Calculations on Cd₃O₂S (Cc, #9) with r2SCAN meta-GGA yield an elastic stiffness C46 of -10.1 GPa. With r2SCAN meta-GGA, we obtain for CuGaSeS (Cc, #9) an elastic stiffness C44 of 49.3 GPa, an elastic stiffness C55 of 49.2 GPa, an elastic stiffness C66 of 22.6 GPa, an elastic stiffness C15 of -1.2 GPa, an elastic stiffness C25 of 2.2 GPa and an elastic stiffness C35 of 0.5 GPa. With r2SCAN meta-GGA, we obtain for YAgSeS (P21) an elastic stiffness C11 of 91.2 GPa, an elastic stiffness C12 of 47.2 GPa, an elastic stiffness C13 of 46.8 GPa, an elastic stiffness C22 of 102 GPa, an elastic stiffness C23 of 51.9 GPa and an elastic stiffness C33 of 100 GPa. With r2SCAN+U+rVV10 and HSE06, we obtain for MnZrF₆·5H₂O (C2, #5) an elastic stiffness C44 of 9.5 GPa, an elastic stiffness C55 of 9.9 GPa, an elastic stiffness C66 of 11.8 GPa, an elastic stiffness C15 of -1.9 GPa, an elastic stiffness C25 of 0.9 GPa and an elastic stiffness C35 of 0.2 GPa. Calculations on Na₂MgSiO₄ (Pc, #7) with r2SCAN meta-GGA yield an elastic stiffness C44 of 51.0 GPa, an elastic stiffness C55 of 52.9 GPa, an elastic stiffness C66 of 28.5 GPa, an elastic stiffness C15 of -0.1 GPa, an elastic stiffness C25 of -2.0 GPa and an elastic stiffness C35 of 1.0 GPa. With r2SCAN meta-GGA, we obtain for Pb₃ZrTi₂O₉ (Pmm2, #25) an elastic stiffness C44 of 44.0 GPa, an elastic stiffness C55 of 31.9 GPa and an elastic stiffness C66 of 90.7 GPa. With r2SCAN+rVV10 and r2SCAN, we obtain for MgGeF4 (C2) an elastic stiffness C11 of 47.9 GPa, an elastic stiffness C12 of 7.8 GPa, an elastic stiffness C13 of 13.4 GPa, an elastic stiffness C22 of 68.5 GPa, an elastic stiffness C23 of 23.8 GPa and an elastic stiffness C33 of 53.4 GPa. With r2SCAN meta-GGA, we obtain for Ba₂BiO₄ (C2, #5) an elastic stiffness C44 of 55.0 GPa, an elastic stiffness C55 of 40.4 GPa, an elastic stiffness C66 of 40.3 GPa, an elastic stiffness C15 of 4.4 GPa, an elastic stiffness C25 of -3.0 GPa and an elastic stiffness C35 of 2.5 GPa. With r2SCAN+rVV10 and r2SCAN, we obtain for potassium hydrogen cyanamide (CHKN₂) (P2₁2₁2₁, #19) an elastic stiffness C44 of 1.1 GPa, an elastic stiffness C55 of 7.2 GPa and an elastic stiffness C66 of 6.1 GPa. Calculations on CaInGaF6 (P312) with r2SCAN meta-GGA yield an elastic stiffness C11 of 68.1 GPa, an elastic stiffness C12 of 51.7 GPa, an elastic stiffness C13 of 22.6 GPa, an elastic stiffness C33 of 27.0 GPa, an elastic stiffness C44 of 9.0 GPa and an elastic stiffness C15 of 3.3 GPa. Calculations on Te₂SeO₇ (Pmn2₁, #31) with r2SCAN+rVV10 and r2SCAN yield an elastic stiffness C11 of 62.0 GPa, an elastic stiffness C12 of 36.1 GPa, an elastic stiffness C13 of 20.7 GPa, an elastic stiffness C22 of 53.7 GPa, an elastic stiffness C23 of 19.9 GPa and an elastic stiffness C33 of 50.2 GPa. With r2SCAN meta-GGA, we obtain for Ag₃Mg₂SbO₆ (P3₁12, #151) an elastic stiffness C11 of 195 GPa, an elastic stiffness C12 of 59.8 GPa, an elastic stiffness C13 of 62.3 GPa, an elastic stiffness C33 of 397 GPa, an elastic stiffness C44 of 11.7 GPa and an elastic stiffness C15 of 0.2 GPa. Calculations on Pb₃TiO₅ (P2₁, #4) with r2SCAN meta-GGA yield an elastic stiffness C11 of 50.7 GPa, an elastic stiffness C12 of 17.5 GPa, an elastic stiffness C13 of 6.8 GPa, an elastic stiffness C22 of 41.8 GPa, an elastic stiffness C23 of 12.2 GPa and an elastic stiffness C33 of 62.0 GPa. With r2SCAN+rVV10 and PBEsol+U, we obtain for MnIn2Se2S2 (C2) an elastic stiffness C11 of 72.8 GPa, an elastic stiffness C12 of 30.9 GPa, an elastic stiffness C13 of 12.3 GPa, an elastic stiffness C22 of 49.5 GPa, an elastic stiffness C23 of 27.5 GPa and an elastic stiffness C33 of 54.8 GPa. Calculations on Cu3VSeS3 (R3m) with r2SCAN meta-GGA yield an elastic stiffness C11 of 77.8 GPa, an elastic stiffness C12 of 25.1 GPa, an elastic stiffness C13 of 31.6 GPa, an elastic stiffness C33 of 75.3 GPa, an elastic stiffness C44 of 33.0 GPa and an elastic stiffness C14 of 7.2 GPa. With r2SCAN meta-GGA, we obtain for sodium germanate (Na₂GeO₃) (Cmc2₁, #36) an elastic stiffness C44 of 46.7 GPa, an elastic stiffness C55 of 35.5 GPa and an elastic stiffness C66 of 17.6 GPa. With r2SCAN meta-GGA, we obtain for Ba8In8O19 (Cm) an elastic stiffness C44 of 42.3 GPa, an elastic stiffness C55 of 51.7 GPa, an elastic stiffness C66 of 46.1 GPa, an elastic stiffness C15 of 3.3 GPa, an elastic stiffness C25 of -8.0 GPa and an elastic stiffness C35 of 2.5 GPa. Calculations on rhombohedral Ca3SiO5 (R3m) with r2SCAN meta-GGA yield an elastic stiffness C11 of 191 GPa, an elastic stiffness C12 of 105 GPa, an elastic stiffness C13 of 53.0 GPa, an elastic stiffness C33 of 178 GPa, an elastic stiffness C44 of 52.3 GPa and an elastic stiffness C14 of -4.6 GPa. With r2SCAN meta-GGA, we obtain for SrAg₂SiS₄ (I222, #23) an elastic stiffness C11 of 111 GPa, an elastic stiffness C12 of 48.9 GPa, an elastic stiffness C13 of 41.3 GPa, an elastic stiffness C22 of 62.9 GPa, an elastic stiffness C23 of 35.2 GPa and an elastic stiffness C33 of 62.4 GPa. With r2SCAN+rVV10 and r2SCAN, we obtain for Cu2InGaTe4 (I-4) an elastic stiffness C16 of 0.4 GPa. With r2SCAN meta-GGA, we obtain for MgGaAlO₄ (P4₁22, #91) an elastic stiffness C11 of 385 GPa, an elastic stiffness C12 of 84.4 GPa, an elastic stiffness C13 of 153 GPa, an elastic stiffness C33 of 304 GPa, an elastic stiffness C44 of 151 GPa and an elastic stiffness C66 of 81.4 GPa. With r2SCAN meta-GGA, we obtain for AgIn₂SbO₆ (R3, #146) an elastic stiffness C15 of 4.2 GPa. Calculations on Ag₅PS₄Cl₂ (Amm2, #38) with r2SCAN meta-GGA yield an elastic stiffness C11 of 73.6 GPa, an elastic stiffness C12 of 40.8 GPa, an elastic stiffness C13 of 40.9 GPa, an elastic stiffness C22 of 84.7 GPa, an elastic stiffness C23 of 43.9 GPa and an elastic stiffness C33 of 51.6 GPa. With r2SCAN meta-GGA, we obtain for Mg3MoN4 (Pmn21) an elastic stiffness C11 of 224 GPa, an elastic stiffness C12 of 102 GPa, an elastic stiffness C13 of 92.9 GPa, an elastic stiffness C22 of 222 GPa, an elastic stiffness C23 of 92.1 GPa and an elastic stiffness C33 of 157 GPa. Calculations on MgHgTe2 (Pmn21) with r2SCAN+rVV10 and r2SCAN yield an elastic stiffness C44 of 18.7 GPa, an elastic stiffness C55 of 18.9 GPa and an elastic stiffness C66 of 7.5 GPa. With r2SCAN+rVV10 and r2SCAN, we obtain for Hg₃Te₂Br₂ (I2₁3, #199) an elastic stiffness C11 of 26.5 GPa, an elastic stiffness C12 of 20.8 GPa and an elastic stiffness C44 of 9.8 GPa. Calculations on SrCa₃Cu₂O₆ (Cm, #8) with r2SCAN and HSE06 yield an elastic stiffness C44 of 48.5 GPa, an elastic stiffness C55 of 56.6 GPa, an elastic stiffness C66 of 97.1 GPa, an elastic stiffness C15 of 25.7 GPa, an elastic stiffness C25 of 17.2 GPa and an elastic stiffness C35 of -6.9 GPa. Calculations on Bi2Sb2Te3Se3 (R3m) with r2SCAN+rVV10 and r2SCAN yield an elastic stiffness C11 of 81.7 GPa, an elastic stiffness C12 of 21.6 GPa, an elastic stiffness C13 of 18.7 GPa, an elastic stiffness C33 of 34.0 GPa, an elastic stiffness C44 of 17.1 GPa and an elastic stiffness C14 of 8.9 GPa. Calculations on Zr₂FePdSb₂ (I-42d, #122) with r2SCAN meta-GGA yield an elastic stiffness C11 of 231 GPa, an elastic stiffness C12 of 94.0 GPa, an elastic stiffness C13 of 88.0 GPa, an elastic stiffness C33 of 243 GPa, an elastic stiffness C44 of 67.1 GPa and an elastic stiffness C66 of 62.1 GPa. Calculations on Cu₂SiTe₂Se (Cmc2₁, #36) with r2SCAN meta-GGA yield an elastic stiffness C44 of 20.0 GPa, an elastic stiffness C55 of 25.0 GPa and an elastic stiffness C66 of 29.8 GPa. With r2SCAN meta-GGA, we obtain for CaMg₂WO₆ (R3, #146) an elastic stiffness C15 of 15.8 GPa. Calculations on NiMnV₄O₁₂ (C2, #5) with r2SCAN+U and HSE06 yield an elastic stiffness C11 of 107 GPa, an elastic stiffness C12 of 47.6 GPa, an elastic stiffness C13 of 43.6 GPa, an elastic stiffness C22 of 87.8 GPa, an elastic stiffness C23 of 37.3 GPa and an elastic stiffness C33 of 114 GPa.